At the HSE06 + one-dimensional multiphonon theory level, Ta on In's site in zinc-blende InP [F-43m] (net spin 0 μB at charge +2 and 1 μB at charge +1) (remark: other routes probably dominate; such values missed their lab check badly, and real capture can be far faster) shows a hole trapping cross-section at 300 K, direct multiphonon mechanism, trap charge +1 before capture of 1.9e-22 cm², a hole trapping cross-section at 150 K, direct multiphonon mechanism, trap charge +1 before capture of 7.3e-24 cm², a hole trapping cross-section at 450 K, direct multiphonon mechanism, trap charge +1 before capture of 1.4e-21 cm², a nonradiative hole capture coefficient at 300 K, direct multiphonon emission, for a centre initially in charge state +1 of 2.8e-15 cm³/s and an activation energy of the hole capture cross section near 300 K for charge state +1 of 0.13 eV.

According to DD-PBE0 on HSE06 geometries, a defect pair of a gallium substitutional on indium and a gallium substitutional on indium in bixbyite In₂O₃ [Ia3̄] (charge +1, spin 1/2, on the In site with 6 O at a mean 2.18 Å and the In site with 6 O at a mean 2.19 Å, about C1 symmetry, nucleus: In with 6 O at 2.13 to 2.27 Å, 4.78 Å from the atom with the most spin) has a net unpaired spin inside the atomic Voronoi polyhedron of 0.000 electrons.

According to PBEsol on rescaled r²SCAN geometries, a free-standing 0.45 nm thick (100) film of TaC [Fm-3m] (2 atomic layers, 300 K, current along [001]) (remark: not checked against measurements) has a ballistic conductance divided by width (Gb/W) of 5.78 G₀/nm, a ballistic conductance per unit cross-sectional area of 1.01 ×10¹⁵ S/m², a specific ballistic conductance (G/A) divided by its bulk value of 1.06 and an electrical conductivity normalized to the bulk value for the same constant relaxation time of 0.812.

At the HSE06//r²SCAN+rVV10 level, the reaction HF(g) → HF(surface, split or whole) on HF-adsorbed fluorinated m-HfO₂(1̄11) (rearranged, with surface F, 6.1 HF/nm²) (simulation cell with a 1.31 nm² cross-section parallel to the surface) (remark: not checked against measurements; a rebuilt layer, which a real surface needn't reach) shows an avg. reaction energy, zero to current coverage of -1.06 eV and a mean differential reaction energy over the coverage step from 4.6 per nm² to this coverage of -0.88 eV.

At the RPBE//rev-vdW-DF2 level, Al(CH₃)₂Cl/D0_23-ZrAl₃(110) (Al-terminated) (remark: the same calculation in rev-vdW-DF2 missed its lab check on binding energies; some starts fell apart, so it may be short-lived) shows an adsorption Gibbs free energy ΔG_ads(T, p) at T = 200 °C and p = 10 Pa, harmonic approximation of 0.77 eV, an adsorption Gibbs free energy ΔG_ads(T, p) at T = 300 °C and p = 10 Pa, harmonic approximation of 1.05 eV and an adsorption Gibbs free energy ΔG_ads(T, p) at T = 400 °C and p = 10 Pa, harmonic approximation of 1.32 eV.

At the ωB97M-V//ωB97X-D3(BJ) level, gaseous V(NCO)3 (name: tris(isocyanato)vanadium) (remark: not checked against measurements; a structure keeps a stray imaginary mode) shows an ionization energy (adiabatic) of 8.74 eV.

At the DD-PBE0 on HSE06 geometries level, a cobalt substitutional on titanium in anatase TiO₂ (charge 0, spin 1/2, about C2v symmetry, nucleus: O with 1 Co at 1.92 Å and 2 Ti at 1.92 Å, 1.92 Å from the atom with the most spin) (remark: a lower, rearranged state exists) shows a Fermi contact hyperfine coupling a_iso of ¹⁷O of 0.45 MHz, an anisotropic ¹⁷O hyperfine coupling constant b (A∥ = a + 2b) of 2.28 MHz and a net unpaired spin inside the atomic Voronoi polyhedron of -0.017 electrons.

At the r²SCAN ΔSCF level, F on O's site next to Zr on Y's site in cubic Y2O3 [Ia-3] (charge -2, on the Y site with 6 O at 2.25 to 2.33 Å, atom: O with 1 Zr at 2.11 Å and 3 Y at 2.22 to 2.33 Å, 2.1 Å from the defect) (remark: such values missed their lab check; the ground state's spin is unsure) shows an O 1s core-level binding energy shift from the defect-free crystal of -0.39 eV, an initial-state term of ΔEB(O 1s) (defective minus perfect crystal) of -0.23 eV and a ΔEB(O 1s) due to final-state effects (vs. the pristine host) of -0.16 eV.

At the r²SCAN+rVV10 level, one CO₂ molecule on free-standing monolayer h-BN with a pyrene-shaped 16-atom pore (four fused rings) whose 10 edge atoms are each terminated by one H (transition state for passage through the defect, whose two faces differ after relaxation, one taken as the upper) shows a harmonic wavenumber ν̃ of the highest-frequency guest mode (rigid membrane) of 2414 cm⁻¹, a 2nd highest harmonic wavenumber of the guest with the sheet frozen of 1355 cm⁻¹, a 3rd highest harmonic vibrational frequency of the guest (sheet fixed) of 649 cm⁻¹ and a guest harmonic frequency ω (4th highest mode, fixed sheet) of 639 cm⁻¹.

According to HSE06 on r²SCAN geometries, an O atom (bonded to 2 Ga and 2 Zn at 1.88 to 2.47 Å) in amorphous Ga-Zn oxide (Ga:Zn = 1:1) (defect-free, quenched sample 7) (remark: such values missed their lab check; a learned potential made the glass) has a NQCC C_Q for ¹⁷O of 3.70 MHz.

According to HSE06 ΔSCF on r²SCAN geometries, a chlorine substitutional on tellurium in CdTe (cadmium telluride) (charge +1, atom: Te with 4 Cd at 2.80 to 2.87 Å, 4.6 Å from the defect) (remark: such values missed their lab check, which had only other elements) has a Te 3d core-level binding energy shift from the defect-free crystal of 0.31 eV.

According to r2SCAN meta-GGA, an O atom (neighbours Ga at 1.83 Å (which has 4 O), Ga at 1.86 Å (3 O), Ga at 2.07 Å (5 O); 3.28 Å from the defect) at an O vacancy holding one H (charge 0; as H on metal; the missing O was bonded to 2 In and 1 Ga; nearest metals Ga at 2.0 Å, In at 2.0 Å, In at 2.1 Å, In at 3.7 Å and Ga at 3.7 Å) in amorphous In-Ga oxide (In:Ga = 1:1) (remark: a learned potential made the glass; it may ionize in a larger cell; this form is never the stable one in HSE06) has a s-channel spin population in the atom's projector augmented-wave sphere of 0.010 electrons and an atomic p spin population (PAW sphere) of 0.050 electrons.

At the PBEsol ΔSCF on r²SCAN geometries level, a defect pair of carbon on a lattice site and sulfur on a lattice site in Ge (at the measured lattice, charge 0, atom: S with 3 Ge at 2.40 Å, part of the defect) (remark: such values missed their lab check, which had only other elements; one k-point can split like atoms by about 0.3 eV; less sure, as charge may have moved towards the hole) shows a S 2p core-level binding energy shift relative to substitutional S on the Ge site in charge state 0 of 0.18 eV.

According to r²SCAN on r²SCAN+rVV10 geometries, a free-standing (110) film of 6 cation layers cut from rutile (P42/mnm) TiO2 (2×1 cell, bare, doped with 2 In for Ti and 1 O vacancy per 38 Å² cell, dopants in the outermost cation layer) (remark: not checked against measurements) has a solution energy (taking up bixbyite In2O3 and giving off rutile TiO2) of 0.892 eV per In and a change in vacuum-level offset upon doping (face nearer the dopants minus far face) of -0.47 eV.

According to r2SCAN meta-GGA, V migration by the vacancy mechanism in TiAl3 [I4/mmm] (starting from V on Al's site and a vacancy of Al, whose lowest pair has V moved to Ti's site) has a Bader charge on V in the most stable configuration of 0.27 e, a m_V, lowest-energy state of 1.52 Bohr magnetons, a relaxation volume in the lowest-energy state of -2.9 Å^3, a shortest V-Al distance in the lowest-energy state of 2.63 Å and a shortest V-Ti distance in the lowest-energy state of 2.71 Å.

At the HISS level, an O vacancy with added NH near the interface of amorphous HfO2 on amorphous In2O3 (1.3 Å into the amorphous In2O3 from interface 1) (remark: one site in one model; one charge is only metastable; the glass itself may hold the carrier; the passivant doesn't stay bonded at the defect; the defect moves or rebonds away from this site; a nearby site is lower; a lower state of another sort isn't counted; includes a wider rearrangement of the stack; an unsure charge correction; its depth differs with its charge; the same calculation in HSE06 missed its lab check) shows a defect level (+5/+4) above EV of a-In₂O₃ of 3.28 eV.

At the BEEF-vdW + harmonic transition-state theory on rescaled rev-vdW-DF2 geometries and vibrations level, S diffusion into the stepped Ru(101̄5) surface (1.0 sulfur atoms nm⁻², surface to subsurface (depth ≤ 2.15 Å), most stable site in each region) (remark: not checked against measurements; the saddle leads to a state with a displaced host atom) shows a common logarithm of the first-order rate constant (s⁻¹) at 200 °C of -36.2, a common logarithm of the first-order rate constant (s⁻¹) at 300 °C of -27.8 and a common logarithm of the first-order rate constant (s⁻¹) at 400 °C of -21.8.

According to HSE06 on r²SCAN geometries, an H atom (neighbours Zn at 1.63 Å (which has 3 O), Zn at 1.67 Å (3 O); nearest O at 2.41 and 2.85 Å) at an O vacancy with one H 3.4 Å away (charge -1; as H on metal; the missing O was bonded to 1 Ga and 2 Zn; the metals nearest to the vacant site are Zn at 1.6 Å, Zn at 1.7 Å, Zn at 2.1 Å, Zn at 2.2 Å and Zn at 3.3 Å) in amorphous In-Ga-Zn oxide (In:Ga:Zn = 1:1:4) (remark: such values missed their lab check, which had only other elements; a learned potential made the glass; it may ionize in a larger cell; metals trap two of the electrons, and in HSE06 such forms are almost never as stable as charge +1; includes a lasting rearrangement of the glass) has a ²H quadrupole coupling constant C_Q of 0.082 MHz and an EFG asymmetry parameter η of 0.20.

According to r²SCAN ΔSCF on r²SCAN+rVV10 geometries, a surface Zn atom (bonded to 3 O, and to I of the adsorbate; 1.2 Å below the adsorbate-free surface's top heavy atom; one of 2 alike) beside reacted SiH2I2 (split into SiH2 (on O) and 2 × I (on Zn)) on hydroxylated (0001) surface of wurtzite ZnO with 5.6 bridging OH groups per nm² (surface coverage 0.92 nm⁻²) (remark: its lab check passed, but had no case like this; the slab has an unscreened polarization field; the slab's own field lowers the top's lines by roughly 0.2 eV against the substrate's; its calibration, in a metal, may not carry over; other products may be lower) has a binding energy Eb of the zinc 2p3/2 level with respect to the vacuum level of the surface without adsorbates (calibrated to one measured line) of 1024.40 eV.

According to HSE06 ΔSCF on r²SCAN+rVV10 geometries, an N atom (in C4H13N2OZr; bonded to 2 C and Zr; accepting an H bond from O; one of 2 alike) of the adsorbed product of the step O-Zr(NMe2)3* + H2O → O-Zr(NMe2)2(OH)* + HNMe2 (earlier: Zr(NMe2)4 binds at O-H and loses NMe2 as HNMe2) on hydroxylated (0001) slab of hexagonal La₂O₃ (OH coverage: 10.0 nm⁻²) (surface coverage 0.83 nm⁻²) (remark: its lab check passed, but had no case like this; one of several forms of this termination; the surface is metastable, as it has a lower form; the product may have lower forms; a little less sure, as it converged slowly) has a binding energy Eb of the nitrogen 1s level with respect to the vacuum level of the surface without adsorbates (calibrated to one measured line) of 400.92 eV.

According to RPBE//r²SCAN+rVV10, the reaction ZrH2* + F* + SiH4(g) → ZrH3* + SiH3F(g) at the added Zr atom (originally bonded to 6 F) on (100) surface of β-ZrF₄ with one ZrF₄ unit added (simulation cell with a 1.54 nm² cross-section parallel to the surface) (remark: not checked against measurements) has a reaction energy of the ligand uptake step of 0.68 eV.

At the PBEsol ΔSCF on HSE06 geometries level, a Si atom (bonded to 3 O at 1.59 to 1.63 Å and 1 N at 1.72 Å; 3.0 Å from the defect's centre; 0.9 Å into the amorphous Si4O5N2 from the interface) at an N vacancy (charge 0; spin moment 1 μB; 3.0 Å into the amorphous Si4O5N2 from the interface) in a stack of Si₄O₅N₂-covered Si(001) (remark: atoms' shifts narrowly missed their lab check; one small model of the interface; atoms move off their sites; the frozen core made Si's shifts 12% too large in test molecules; includes this model's interface dipole) shows an initial-state Si 2p CLS vs. the mean line of the defect-free Si interior of 1.28 eV and a final-state contribution to the Si 2p core-level shift relative to the mean line inside defect-free Si of 1.57 eV.

At the DFT (PBEsol) level, the band of the bend of OH bonded to Ga and In (mixed with the bend of NH bonded to C and Si; the lower in wavenumber of 2 such; one mode per cell) at the reacting site before the step O-SiH2(NHtBu)* + H2O → O-SiH2(OH)* + tBuNH2 (earlier: SiH2(NHtBu)2 binds at O-H and loses NHtBu as tBuNH2) on amorphous InGaZnO₄ with a surface OH density of 6.9 nm⁻² (cell covering 1.2 square nanometres) (remark: not checked against measurements; one small patch, and a learned potential made the glass; rough, from few k-points) shows an IR intensity per cell summed over both in-plane directions of 100 km/mol.

According to r²SCAN-D4//ωB97X-D3(BJ), gaseous CoCp(NMe3) (name: (cyclopentadienyl)(trimethylamine)cobalt) (remark: not checked against measurements; the ion is at best metastable) has a vertical photodetachment energy of the anion (loosely associated fragments) of 1.20 eV.